Calculated properties

formula & symmetry & method & result \\
\hline
LiGaS2 & I-42d & PET-MAD-S 1.6+D3(BJ) (machine-learned potential) & shear modulus (Hill average) 23.96 GPa; Young's modulus (Hill average) 61.77 GPa; elastic constant C11 68.97 GPa; elastic constant C12 32.58 GPa; elastic constant C13 42.09 GPa; elastic constant C33 68.23 GPa \\
orthorhombic ordered Be2Zr0.5Ti0.5 & Immm & PET-MAD-S 1.6 (machine-learned potential) & shear modulus (Hill average) 75.53 GPa; Young's modulus (Hill average) 181.5 GPa; Poisson's ratio (Hill average) 0.201; longitudinal speed of sound in a polycrystal 7.259 km/s; transverse speed of sound in a polycrystal 4.439 km/s; elastic Debye temperature 626.3 K \\